crystal	space group	theory	remark	energy of mixing from ScAlO3 and InAlO3 in the R3c structure [meV/atom]
rhombohedral ScInAl$_2$O$_6$	R3	DFT-PBE	doubtful: it includes the strain energy of another functional's geometry	5.474